Computed values

At the DFT (PBEsol) level, a (10-10)-oriented SrZn2 surface (P63/mmc) (10.0 Å slab) shows a mean nearest-neighbour distance of 2.797 Å, a slab thickness d between the centres of the outermost atoms of 8.594 Å and a minimum atomic pair distance r_min of 2.571 Å.
According to DFT (PBEsol), a (001) thin film of Pd2Ta (thickness ~12 Å, Ni replacing the outermost Pd atoms) has a mean nearest-neighbour distance of 2.620 Å, a z_max − z_min of the atomic positions of 10.68 Å and a separation between a replacement atom and the closest atom in the rest of the thin film of 2.541 Å.
According to DFT (PBEsol), a (110) thin film of Ca5In4Zn (thickness ~8 Å, Cd replacing the outermost In atoms) has a mean nearest-neighbour distance of 3.182 Å, a z_max − z_min of the atomic positions of 5.480 Å and a separation between a replacement atom and the closest atom in the rest of the thin film of 3.181 Å.
According to HSE06 hybrid DFT, the (100) surface of BeCd4Te5 (Imm2) (8.9 Å film) has a mean nearest-neighbour distance of 2.641 Å, a slab thickness d between the centres of the outermost atoms of 7.499 Å and a minimum atomic pair distance r_min of 2.381 Å.
According to HSE06 hybrid DFT, the (110) surface of MgGa2GeO6 (C2/c) (12.9 Å film) has a mean nearest-neighbour distance of 1.792 Å, a slab thickness d between the centres of the outermost atoms of 12.55 Å and a minimum atomic pair distance r_min of 1.679 Å.
According to r2SCAN meta-GGA, a (110)-oriented Al3CoNi3Pt surface (P4mm) (10.0 Å slab) has a mean nearest-neighbour distance of 2.410 Å, a slab thickness d between the centres of the outermost atoms of 8.297 Å and a minimum atomic pair distance r_min of 2.314 Å.
At the r2SCAN meta-GGA level, a (100)-oriented AsGeNiZr surface (P4/nmm) (5.6 Å slab) shows a mean nearest-neighbour distance of 2.498 Å, a slab thickness d between the centres of the outermost atoms of 4.164 Å and a minimum atomic pair distance r_min of 2.283 Å.
At the r2SCAN meta-GGA level, the (10-10) surface of BaRh2In (R-3m) (4.0 Å film) shows a mean nearest-neighbour distance of 2.679 Å, a slab thickness d between the centres of the outermost atoms of 3.357 Å and a minimum atomic pair distance r_min of 2.462 Å.